When ZnSe (F-43m) is measured, the ionisation energy is 6.7 eV (approximate value).
Task: estimate the PBEsol result for the (10-10) surface of wurtzite ZnSe [P63mc] (13.8 Å film).
Answer: ionization energy 5.6 eV

Q: What does r²SCAN+rVV10 give for a sheet of Y2GeI2 [R-3m] (3 layers)?
A: The ionization energy is 4.7 eV.

Task: estimate the LAK result for the (11-20) surface plane of Cd2Zn3S3Se2 [#160] (film 5.9 angstroms in thickness).
Answer: ionization energy 6.2 eV

Q: What does PBEsol+D3(BJ) give for a nanosheet of Sb2Te3 [#166] (1 layer thick)?
A: The ionization energy is 4.8 eV.

Q: What does PBE give for the (10-10) surface of wurtzite BeO [P63mc] (4.7 Å film)?
A: The ionization energy is 6.4 eV.

Q: What does PBE+D4 give for the (001) surface plane of CsCNO [#62] (film 11.2 angstroms in thickness)?
A: The ionization energy is 5.6 eV.

Task: estimate the PW91 result for the (11-20) surface plane of InAlPSb [#160] (film 8.6 angstroms in thickness).
Answer: ionization energy 5.0 eV

Experimentally, AlN (P63mc) has an ionisation energy of 9.5 eV (air-exposed epitaxial film, unchanged after sputter and anneal, synchrotron ARUPS).
Task: estimate the PBEsol result for the (10-10) surface plane of wurtzite AlN (film 5.4 angstroms in thickness).
Answer: ionization energy 5.8 eV

Measurements on BaTe (cubic, Fm-3m) find an ionisation energy of 4.8 eV (298 K, photoelectric threshold).
Q: What does PBE give for the (110) surface of rock-salt BaTe [Fm-3m] (9.8 Å film)?
A: The ionization energy is 3.8 eV.

Q: What does PBE+D3(BJ) give for a nanosheet of 3R-MoSe2 [#160] (1 layer thick)?
A: The ionization energy is 5.3 eV.

Task: estimate the PBEsol result for the (010) surface plane of GeSi3 [#44] (6.4 Å thick hydrogen-passivated film).
Answer: ionization energy 4.6 eV

Task: estimate the r²SCAN+D3(BJ)-ATM result for the (010) surface plane of Nb2AsP [#7] (film 19.1 angstroms in thickness).
Answer: ionization energy 4.1 eV

Experimentally, PbTe (Fm-3m) has an ionisation energy of 5 eV (photoemission threshold).
Task: estimate the HSE06@PBE result for the (001) surface plane of rock-salt PbTe [#225] (film 16.4 angstroms in thickness).
Answer: ionization energy 4.8 eV

Q: What does r2SCAN give for the (0001) surface of beta-Si3N4 [P63/m] (7.3 Å film)?
A: The ionization energy is 6.0 eV.

Task: estimate the SCAN result for the (010) surface plane of GaAl2As3 [#44] (film 18.3 angstroms in thickness).
Answer: ionization energy 5.4 eV

Task: estimate the optB88-vdW result for the (100) surface plane of Si2CGe [#31] (film 10.0 angstroms in thickness).
Answer: ionization energy 5.1 eV

Task: estimate the rev-vdW-DF2 result for a nanosheet of Ge2PBr [#31] (1 layer thick).
Answer: ionization energy 5.7 eV

Task: estimate the r2SCAN result for the (0001) surface plane of 4H-Ge (20.0 Å thick hydrogen-passivated film).
Answer: ionization energy 4.5 eV

Measurements on GaN (P63mc) find an ionisation energy of 7.5 eV (p-type; sum of electron affinity and band gap).
Task: estimate the LAK result for the (10-10) surface plane of wurtzite GaN [#186] (film 11.2 angstroms in thickness).
Answer: ionization energy 5.9 eV

Q: What does TPSS give for a nanosheet of In2SeS [#156] (1 layer thick) (remark: doubtful)?
A: The ionization energy is 6.3 eV.

Q: What does HSE06@PBE give for the (001) surface plane of MgHf2O5 [#63] (film 15.5 angstroms in thickness)?
A: The ionization energy is 6.7 eV.

Task: estimate the PBE result for a nanosheet of InS.
Answer: ionization energy 6.5 eV

In the lab, SnO2 (P42/mnm) shows an ionisation energy of 7.9 eV (valence band maximum relative to vacuum).
Q: What does HSE06 give for the (100) surface of rutile SnO2 [P42/mnm] (9.5 Å film)?
A: The ionization energy is 9.2 eV.

Task: estimate the HSE06 result for the (11-20) surface of PbSnSSe [R3m] (10.5 Å film).
Answer: ionization energy 4.6 eV